Simulation summary

At the r2SCAN level, an In atom (bonded to 5 O; to 6 O without the defect; 3.41 Å from the defect) at interstitial H (charge -1; as a hydroxyl; nearest metals In at 2.7 Å, In at 2.9 Å, In at 2.9 Å, In at 3.0 Å and In at 3.2 Å) in amorphous In2O3 (remark: such values missed their lab check, which had only other elements; a learned potential made the glass; the structure isn't a minimum in HSE06; it may ionize in a larger cell; metals trap two of the electrons, and in HSE06 such forms are almost never as stable as charge +1; includes a lasting rearrangement of the glass) shows a quadrupole coupling C_Q of ¹¹⁵In of 224 MHz and a field-gradient asymmetry η of 0.43.
According to LAK on r²SCAN geometries, an In atom (bonded to 5 O; 3.23 Å from the defect) at interstitial H (charge -1; as H on metal; nearest metals Ga at 1.7 Å, In at 1.8 Å, Zn at 2.7 Å, In at 3.2 Å and In at 3.3 Å) in amorphous In-Ga-Zn oxide (In:Ga:Zn = 3:1:1) (remark: such values missed their lab check, which had only other elements; a learned potential made the glass; usually not the lowest form at this charge) has a quadrupole coupling C_Q of ¹¹⁵In of -266 MHz.
According to HSE06, Mo on Ti's site in cubic SrTiO3 (space group Pm-3m) (remark: a charge may not be stable) has a zero phonon line (hole capture at charge +1) of 2.49 eV, a relaxation energy (hole capture at charge +1) of 1.02 eV, a mean phonon energy (hole capture at charge +1) of 86 meV, a lower bound on the Huang Rhys factor (hole capture at charge +1) of 11.9, a classical barrier to nonradiative capture (hole capture at charge +1) of 0.53 eV and an emission peak if radiative (hole capture at charge +1) of 1.47 eV.
At the r2SCAN level, antipolar Pbca HfO2 with a cation-site Sc fraction of 6.25% and O-site vacancy fractions of 1.56% compensating plus 3.12% uncompensated (zero stress, one Hf30Sc2O61 special quasirandom structure (SQS)) (remark: not checked against measurements) shows a computed band gap (counting any defect levels) of 1.54 eV.
At the r²SCAN on HSE06 geometries level, a C(Si)-C(i) pair in silicon (charge 0, spin 1, about D2d symmetry, nucleus: Si with 1 C at 1.90 Å and 3 Si at 2.35 to 2.43 Å, 1.9 Å from the atom with the most spin, mean of 4 alike) shows a net spin on the atom (in its Voronoi cell) of 0.047 electrons.
According to r²SCAN+rVV10, HNEt2 adsorbed on fluorinated α-Al2O3(0001), with 15.3 bridging F per nm² (0.73 intact molecules per nm²) (remark: not checked against measurements) has an adsorption energy (negative if bound) of -0.41 eV.
According to HSE06, the point defect Pd(C) in β-silicon carbide (charge state +2) (remark: from a small supercell, whose images affect the defect strongly) has an on-site force constant of Pd (in any direction) of 17.1 eV/Å².
According to r²SCAN-D4/SMD//B3LYP-D4, the aqueous cleavage of the Si-Ge bond of Si(GeH3)F2-GeH3 (a cluster model of SiGe) by OH⁻ (3 further explicit waters, etchant at 1 mol/L, an alternative to the lowest path found, associative path) (remark: this method missed its lab check; rough, as a constrained structure stands in for a saddle; ωB97M-V's barriers for Ge and SiGe are far above those from measured etch rates) has a Gibbs energy barrier at 25 °C (largest rise from the reactants or any minimum reached first) of 39.5 kJ/mol.
According to LAK on r²SCAN geometries, an O atom (neighbours Ga at 1.84 Å (which has 4 O), Ga at 1.85 Å (3 O), Zn at 1.97 Å (4 O); 2.59 Å from the defect) at an O vacancy (charge +1; the missing O was bonded to 2 Ga and 1 Zn; nearest metals Ga at 1.8 Å, Zn at 2.4 Å, Ga at 3.0 Å, Ga at 3.1 Å and Ga at 3.2 Å) in a-Ga-Zn-O (cation ratio Ga:Zn = 2:1) (remark: a learned potential made the glass; this form is never the stable one in HSE06) has a net s spin on the atom (in its PAW sphere) of 0.007 electrons and a net p spin on the atom (in its PAW sphere) of 0.063 electrons.
According to r²SCAN+rVV10, a Si dangling bond with two C back-bonds and one N back-bond near the nitridated SiO$_{2}$/4H-SiC(11$\bar{2}$0) interface (0.6 Å into the 4H-SiC from interface 1, total charge 0, reaction: Si-H + NH3 → Si-NH2 + H2) (remark: one path at one site in one model; not checked against measurements) has an energy of the initial state relative to the neutral passivated site alone and NH3 in the gas of 0.45 eV and an energy of the final state relative to the neutral passivated site alone and NH3 in the gas of -0.27 eV.
According to r²SCAN+rVV10//rev-vdW-DF2, an adlayer of atomic F on Rh(111) (1.01 nm² cell) (remark: the slab's lower magnetic state isn't used) has a mean formation energy per adsorbate (1.0 per nm², against F2(g)) of -2.89 eV, a mean formation energy per adsorbate (4.0 per nm², against F2(g)) of -2.90 eV, a mean formation energy per adsorbate (6.0 per nm², against F2(g)) of -2.83 eV, a mean formation energy per adsorbate (7.9 per nm², against F2(g)) of -2.75 eV, a mean formation energy per adsorbate (9.9 per nm², against F2(g)) of -2.65 eV and a mean formation energy per adsorbate (11.9 per nm², against F2(g)) of -2.56 eV.
According to r²SCAN+rVV10, titanium-doped HfO2 in the polar Pca2_1 phase, Ti on 6.25% of cation sites (0% biaxial strain relative to the polar phase's (111) plane, lowest-energy orientation for this phase, one Hf30Ti2O64 SQS cell) (remark: not checked against measurements) has an energy relative to the polar Pca21 film of 0.0 meV per formula unit.
At the r2SCAN level, an In atom (with a share of the trapped electrons; neighbours O at 2.09, 2.10, 2.14 and 2.19 Å; nearest metal In at 2.95 Å; 3.92 Å from the defect) at interstitial H (charge -1; as a hydroxyl; nearest metals In at 2.6 Å, In at 2.6 Å, Zn at 2.7 Å, In at 2.7 Å and In at 2.9 Å) in a-In-Zn-O (cation ratio In:Zn = 1:1) (remark: such values missed their lab check, which had only other elements; a learned potential made the glass; it may ionize in a larger cell; metals trap two of the electrons, and in HSE06 such forms are almost never as stable as charge +1) shows a quadrupole coupling C_Q of ¹¹⁵In of 265 MHz and a field-gradient asymmetry η of 0.77.
At the r2SCAN level, an O atom (bonded to 2 In and 1 Zn; 2.53 Å from the defect) at interstitial H (charge -1; as H on metal; nearest metals Zn at 1.6 Å, Zn at 1.7 Å, Ga at 2.7 Å, Zn at 3.1 Å and In at 3.1 Å) in low-density a-InGaZnO4 (ρ = 5.24 g/cm³) (remark: such values missed their lab check; a learned potential made the glass; usually not the lowest form at this charge) shows a quadrupole coupling C_Q of ¹⁷O of 6.24 MHz and a field-gradient asymmetry η of 0.13.
At the ωB97M-V//ωB97X-D3(BJ) level, the gas-phase reaction HF + Si(NH2)4 → NH3 + SiF(NH2)3 (second reactant: a molecular model of an amino group; surface modeled: silicon nitride) shows a Eckart tunneling factor at the highest transition state (100 °C) of 1.1, a Eckart tunneling factor at the highest transition state (200 °C) of 1, a Eckart tunneling factor at the highest transition state (300 °C) of 1 and a Eckart tunneling factor at the highest transition state (400 °C) of 1.
At the r²SCAN+rVV10 level, the ligand transfer F* + TiCl4 → Cl* + TiFCl3, which hands Cl to a top Zn atom (originally bonded to 4 F and 1 O) on fluorinated wurtzite ZnO(10-10) with 11.9 F/nm² (surface area of 1.34 nm² per cell) (remark: a ligand has nearly transferred in the adsorbed state; the saddle covers only part of the step; the surface is metastable, as it has a lower form) shows a zero-point correction to the activation barrier (from the adsorbed state) of -0.04 eV.
According to DD-PBE0, V_O defect in amorphous Ga-Zn oxide, Ga/Zn = 5/1 (174-atom model no. 8) (remark: a learned potential made the glass; not checked against measurements) has a transition level below conduction band (+2/0, between each charge's most stable site) of 0.73 eV.
According to r2SCAN, barium titanium oxide (space group P4mm) (tetragonal perovskite structure, in tension along [110], other stresses relaxed) (remark: not checked against measurements; in r2SCAN the structure is unstable, or nearly so, even before it's strained; another distortion may set in much earlier; earlier instabilities weren't tested) has an engineering tensile strain at the peak stress of 42.5 %.
At the r²SCAN on HSE06 geometries level, the point defect Va(O) in magnesia (charge +1, spin 1/2, about Oh symmetry, nucleus: O with 6 Mg at 2.10 to 2.11 Å, 3.57 Å from the atom with the most spin, mean of 24 alike) shows a quadrupole coupling eQVzz/h of ¹⁷O of -0.04 MHz and a net spin on the atom (in its Voronoi cell) of 0.000 electrons.
According to r²SCAN + spin-orbit coupling, ZrLiSe2 (space group P-3m1) (r2SCAN-relaxed structure) (remark: the lattice has imaginary phonons at 295 K in one or more functionals) has a mean Fermi velocity of 5.78 ×10⁵ m/s.
According to r2SCAN, a Zn atom (bonded to 5 O; 3.76 Å from the defect) at interstitial H (charge -1; as H on metal; nearest metals Ga at 1.6 Å, Zn at 2.4 Å, Ga at 3.0 Å, Ga at 3.2 Å and Zn at 3.3 Å) in a-Ga-Zn-O (cation ratio Ga:Zn = 1:1) (remark: not checked against measurements; a learned potential made the glass; usually not the lowest form at this charge; without the cell's charged background, about 0.2 eV higher per unit of positive charge; with the core hole its sign may differ) has an initial-state Zn 1s binding-energy shift (relative to its element's mean in the defect-free film) of -0.44 eV and an initial-state Zn 1s binding-energy shift (relative to the same atom without the defect) of 0.16 eV.
At the r2SCAN level, a Zn atom (neighbours O at 1.95, 1.99, 2.02 and 2.04 Å; nearest metal Ga at 3.11 Å) in amorphous In-Ga-Zn oxide (In:Ga:Zn = 5:1:6) (defect-free, quenched sample 4) (remark: not checked against measurements; a learned potential made the glass) shows an initial-state Zn 1s binding-energy shift (relative to its element's mean in the defect-free film) of -0.32 eV.
According to r²SCAN+rVV10, a free-standing (-111) film of 5 cation layers cut from monoclinic (P21/c) ZrO2 (with 1 NH3 taken up on each face per 44 Å² cell) (remark: not checked against measurements; sensitive to the arrangement of H) has a magnitude of the difference between its faces' vacuum levels of 0.00 eV and a change in ionisation energy from the bare film (from the bulk band edge, mean of both faces) of -1.48 eV.
At the HSE06//r²SCAN+rVV10 level, the removal of one surface atom as SiF4(g) on rearranged F-bearing amorphous SiO2 surface at an adsorbed HF coverage of 1.4 nm⁻² (surface area of 1.45 nm² per cell) (remark: not checked against measurements; a rebuilt layer, which a real surface needn't reach; an upper bound; one patch of a glass that a learned potential made) shows a removal energy (at the easiest site found, with any ligands taken from the surface) of 1.85 eV.
At the r²SCAN+rVV10 level, an unsupported (001) nanosheet comprising 8 cationic layers of orthorhombic Pca21-HfO2 (polar direction c, 26 Å² surface cell with 1 H⁺ attached to the negative face and 1 OH⁻ to the positive face) (remark: not checked against measurements; sensitive to the arrangement of H; the k-mesh can miss a band edge) shows an electron affinity (from the bulk band edge, polarization's positive face) of 1.98 eV and an electron affinity (from the bulk band edge, polarization's negative face) of 1.69 eV.
At the r²SCAN ΔSCF on r²SCAN+rVV10 geometries level, an F atom (bonded to Si; one of 2 alike) of intact adsorbed SiF2 on bare (0001)-oriented ruthenium surface (surface concentration Γ = 0.99 nm⁻²) (remark: its lab check passed, but had no case like this) shows a core-level F 1s binding energy (from the Fermi level, calibrated to one measured line) of 685.13 eV.
At the HSE06 on r²SCAN+rVV10 geometries level, Hf0.5Zr0.5O2:La,Ge (antipolar Pbca, La = 12.5% of cations, Ge = 6.25% of cations, compensating V_O = 3.12% of O sites) (zero stress, one Hf13Zr13La4Ge2O62 special quasirandom structure (SQS)) (remark: not checked against measurements) shows a computed band gap (counting any defect levels) of 5.28 eV.
According to r²SCAN+rVV10, a perovskite-type SrTiO3/SrZrO3 superlattice with (001) interfaces (1 and 1 cation planes in turn, stress-free, space group Pc, pseudocubic axes a ≤ b) (remark: not checked against measurements; omits the quantum motion that keeps real SrTiO3 non-polar) has a mean polar displacement of Ti along a of 0.111 Å, a mean polar displacement of Ti along b of 0.111 Å and a mean polar displacement of Ti along c of 0.009 Å.
At the r2SCAN level, the intrinsic stacking fault lying in the (111) plane of random substitutional fcc Ag0.917Mg0.083 (without solute segregation) (remark: this method missed its lab check) shows a fault energy of 12.8 mJ/m².
According to HSE06, a C(N)-H(i) pair in sinoite (disilicon dinitride oxide) (spin-1/2 center with charge -1 and roughly C1 symmetry) (remark: this charge is never the stable one) has a net spin on all the C atoms of 0.35 electrons, a net spin on all the H atoms of 0.36 electrons, a net spin on all the N atoms of 0.09 electrons, a net spin on all the O atoms of 0.07 electrons and a net spin on all the Si atoms of 0.13 electrons.
According to ωB97M-V//ωB97X-D3(BJ), the gas-phase dissociation MoH2Cl2 → MoH2Cl + Cl (remark: not checked against measurements) has a bond dissociation energy at 0 K of 3.95 eV.
At the r²SCAN+rVV10 on rescaled rev-vdW-DF2 geometries level, a single As-for-Co substitution 3.0 Å under the mixed Co–Si termination of CoSi(100) (remark: the same calculation in rev-vdW-DF2 missed its lab check on pure metals; the slab may have a lower magnetic state; the clean slab may be magnetic; metastable, as a structure with a displaced host atom lies over 1 eV lower) shows a substitution energy (As taken from gaseous AsH3 minus 3/2 H2, Co returned to ferromagnetic solid Co) of 3.18 eV.